DFT results

Compound & Symmetry & Theory & E_form [eV per atom] \\
\hline
TiCr2Te6 & C2/m & rVV10 & -0.30 \\